DFT results

We ran DFT (r2SCAN) on monoclinic CoAu<sub>2</sub>Sn<sub>4</sub> (space group No. 12) and found that its elastic shear modulus is 33.0 GPa, its modulus of elasticity in tension is 87.1 GPa, its negative ratio of transverse to axial strain is 0.32, its mass density is 10.1 g/cm^3, its inverse volume compressibility is 80.5 GPa and its elastic anisotropy (universal index) is 2.4.
When tetragonal NbNi<sub>6</sub>In (space group No. 123) is calculated with DFT (r2SCAN), the per-atom electron population of the occupied Nb(4d) states is 4.4, the DOS-weighted average of E − E<sub>F</sub> over occupied Nb 4d states is -3.56 eV, the per-atom electron population of the occupied Ni(3d) states is 8.9, the DOS-weighted average of E − E<sub>F</sub> over occupied Ni 3d states is -2.06 eV, the per-atom electron population of the occupied In(5s) states is 1.3 and the DOS-weighted average of E − E<sub>F</sub> over occupied In 5s states is -6.86 eV.
When Ag14ZnSn (space group Amm2) is calculated with DFT (r2SCAN), the electronic density of states N(E<sub>F</sub>) with SO coupling is 0.29 per eV per atom.
When La2ScAlO (space group P4/mmm) is calculated with DFT (r2SCAN), the incompressibility is 73 GPa.